Formula	Space group	Theory	Result
C3H3O3F4	C2/c, #15	HSE06	calculated smallest direct gap 6.71 eV; calculated Eg (with SOC) 6.65 eV
LaAgBr4	C2/m	HSE06	calculated smallest direct gap 3.44 eV; calculated Eg (with SOC) 3.43 eV
SrPu2O8	C2/m, #12	r2SCAN	calculated smallest direct gap 1.19 eV; calculated Eg (with SOC) 0.85 eV
vacancy-ordered double perovskite Rb2TiCl6	Fm-3m	HSE06	calculated smallest direct gap 3.48 eV; calculated Eg (with SOC) 3.43 eV
LaBiO3	R-3, #148	GW (G0W0 from r2SCAN)	calculated smallest direct gap 4.31 eV; QP weight at the VBM 0.76; renormalisation factor Z at the conduction-band minimum 0.82; calculated Eg (with SOC) 4.14 eV; calculated SOC-corrected minimum direct gap 4.14 eV
RbCrBr3	P-1, #2	HSE06	calculated smallest direct gap 2.86 eV
CdAl4As4Se	R3m, #160	GW (G0W0 from r2SCAN)	calculated smallest direct gap 2.62 eV; QP weight at the VBM 0.78; renormalisation factor Z at the conduction-band minimum 0.80; calculated Eg (with SOC) 2.53 eV; calculated SOC-corrected minimum direct gap 2.53 eV
NbVIr2Ge2	Pm, #6	HSE06	calculated smallest direct gap 1.35 eV; calculated Eg (with SOC) 1.13 eV; calculated SOC-corrected minimum direct gap 1.32 eV
TlMnCr2O8	C2/m, #12	HSE06	calculated smallest direct gap 2.78 eV; calculated Eg (with SOC) 2.63 eV
MgN2I2	C2/m, #12	r2SCAN+rVV10	calculated smallest direct gap 4.60 eV; calculated Eg (with SOC) 3.77 eV
AlVO4	C222_1, #20	HSE06	calculated smallest direct gap 4.95 eV; calculated Eg (with SOC) 4.94 eV
C14H14FNO2	P-1, #2	HSE06	calculated smallest direct gap 5.19 eV; calculated Eg (with SOC) 5.13 eV